Computed values

Within HSE06-D3(BJ)//r²SCAN+rVV10 with a ωB97M-V cluster correction, the etch step (*Si)3SiBr + HF(g) → (*Si)3SiF + HBr(g) (HF replacing Br) on Si(111) with a single bromine atom chemisorbed on each first-layer silicon atom (1.15 nm² cell) (remark: not checked against measurements) is found to have an adsorption energy ΔE_ads of the unreacted species (more negative = more strongly bound) of -0.16 eV, a ΣE(isolated products) − ΣE(isolated reactants) of -0.08 eV, a relative energy of the adsorbed product state (separated reactants = 0) of -0.35 eV and a desorption energy of the gas-phase product of 0.27 eV.

Within rev-vdW-DF2, solid Mo(iPr-amd)(C5Me5)(NtBu) (molecular crystal, space group P212121, 4 formula units per primitive cell) is found to have a mean distance between bonded molybdenum and nitrogen atoms of 2.025 Å, a mean distance between bonded molybdenum and carbon atoms of 2.365 Å, a min. intermol. C-C dist. of 3.24 Å, a min. intermol. H-H dist. of 2.12 Å and a shortest intermolecular C···H distance of 2.74 Å.